Computed values

Crystal & Space group & System & Method & Remark & Result \\
\hline
Ba3In5 & P63/mmc & - & r2SCAN+SOC & - & average DOS within approximately ±0.4 eV of the Fermi level 0.483 states/eV per atom \\
Mg$_4$SrGe$_3$ & P4/mmm & Ca$_\text{Sr}$ defect, 1/4 substitution & HSE & doubtful: it includes the strain energy of another functional's geometry & substitution energy E$_{sub}$ 0.4 eV \\
Sr2Sb2O2S3 & C2/m & neutral Sb interstitial, 27-atom cell, from the pure elements & r2SCAN+rVV10 & - & formation enthalpy 3.4 eV \\
Al$_2$Zn$_2$Ca & I4/mmm & - & GGA-PBEsol & - & average DOS within approximately ±0.4 eV of the Fermi level 0.350 states/eV per atom \\
BaPdAuGe2 & Cmme & K substituting for Ba, 1 in 6 & r²SCAN & - & average DOS within approximately ±0.4 eV of the Fermi level 0.477 states/eV per atom \\
AuSr$_8$As$_5$ & I$\bar{4}$ & As$_\text{i}$ (q = 0) defect, 28-atom simulation cell, with respect to the elemental phases & optB86b-vdW & doubtful: it includes the strain energy of another functional's geometry & formation enthalpy 0.1 eV \\
Sr2CaAu & Pnma & (001) surface, 10.7 Å film & HSE & - & theoretical energy band gap 0.0 eV \\
Cu$_5$Sb (010) surface & C2/m & slab thickness = 3.7 Å & LDA & doubtful & average DOS within approximately ±0.2 eV of the Fermi level 0.325 states/eV per atom \\